{"compound": "unsupported (110) slab of rutile TiO2 (space group P42/mnm) containing 6 cation layers", "system": "unpassivated slab, 2×1 in-plane supercell, 1 Y in place of Ti and 1 H interstitial per 38 Å², dopants in the second cation plane", "method": "r²SCAN+rVV10", "remark": "not checked against measurements", "average change in bond vectors upon doping, cation layer 1 counted from the surface near the dopants [Å]": 0.11, "average change in bond vectors upon doping, cation layer 2 counted from the surface near the dopants [Å]": 0.28, "average change in bond vectors upon doping, cation layer 3 counted from the surface near the dopants [Å]": 0.06, "average change in bond vectors upon doping, cation layer 4 counted from the surface near the dopants [Å]": 0.03, "average change in bond vectors upon doping, cation layer 5 counted from the surface near the dopants [Å]": 0.01, "average change in bond vectors upon doping, cation layer 6 counted from the surface near the dopants [Å]": 0.01}
{"compound": "a-HfO2/a-SiO2 MIM structure (TiN(001) electrodes, added O dose of 1.7 × 10¹⁴ atoms/cm²)", "system": "O atom (bonded to 3 Hf at 1.98 to 2.45 Å; 2.7 Å from the defect's centre; 2.6 Å into the amorphous HfO2 from the electrode's outer plane) at a Ti vacancy (in the electrode's outer plane against the amorphous HfO2) in a stack", "method": "r²SCAN ΔSCF", "remark": "atoms' shifts narrowly missed their lab check; one small model of the interface; the stack has a lower, rebuilt form; the oxide's binding energies are probably too high", "O 1s core-electron binding energy (CEBE) from the Fermi level, with one-line calibration to experiment [eV]": 530.42}
{"compound": "(10-10) LaCl3 surface", "system": "reaction La(CH3COO)2* + Cl* + CH3COOH(g) → La(CH3COO)3* + HCl(g) at a top La atom (originally bonded to 8 Cl), 1.96 nm² supercell", "method": "ωB97M-V//r²SCAN+rVV10", "remark": "not checked against measurements", "reaction energy ΔE for taking up the ligand [eV]": -0.18}
{"compound": "zinc-blende SiGe", "space_group": "#216", "system": "mercury on the silicon site (Hg_Si), an ordered alloy, charge 0, spin 1, about C3v symmetry, nucleus: Ge with 3 Si at 2.37 Å and 1 Hg at 2.49 Å, 4.23 Å from the atom with the most spin", "method": "PBEsol on HSE06 geometries", "remark": "the ground state is unsure", "Voronoi atomic spin population ρ [electrons]": 0.017}